Simulation summary

According to r2SCAN ΔSCF on r2SCAN+rVV10 geometries, a surface Hf atom (bonded to 6 O, and to O of the adsorbate; 3.2 Å below the adsorbate-free surface's top heavy atom) beside reacted MeSO3H (split into CH3O3S (on Hf) and H (on O)) on amorphous HfO2 with 6.7 OH per nm² (coverage 0.84 per nm²) (remark: its lab check passed, but had no case like this; one small patch, and a learned potential made the glass; other products may be lower; less sure for a transition metal in a compound) has a Hf 4f7/2 CLS relative to the substrate component of 0.34 eV, a Hf 4f7/2 CLS in the initial-state approximation, relative to the substrate peak of 0.24 eV and a final-state contribution to the Hf 4f7/2 core-level shift relative to the substrate peak of 0.10 eV.